crystal & symmetry & system & method & remark & result \\
\hline
Ga6P3As2Sb & Pmm2 & - & DFT-PBEsol & - & calculated band-gap energy 0.6 eV \\
Cd2SeTe & I-42d & at 1 GPa & DFT-r2SCAN & without LO-TO splitting & highest Γ-point phonon frequency 186 cm-1 \\
Ga2AlSb3 & Cm & - & SOGGA & - & E_form -0.1 eV/atom \\
Mg3Zn2S3Se2 & R3m & at 2 GPa & DFT-HSE06 & - & calculated band-gap energy 3.3 eV \\
Hf2TiSSe5 & Cm & - & r²SCAN+D3(BJ) & - & d_min(Se–first shell) 2.558 Å; maximum first-shell Se–neighbour separation r_max 2.676 Å \\
WTiRu2C4 & Pmm2 & - & DFT-HSE06 & - & average DOS within approximately ±0.2 eV of the Fermi level 0.193 states/eV per atom \\
AgS2 & Cc & - & DFT-PBEsol & - & average electronic part of the relative permittivity 8.697; mean long-wavelength refractive index 2.949 \\
Tl2ZrBr5I & I4mm & on the lattice of Cs2ZrBr5I & DFT-HSE06 & - & mean NN distance 2.827 Å; average Tl-site bond length (12 nearest neighbors) 4.043 Å \\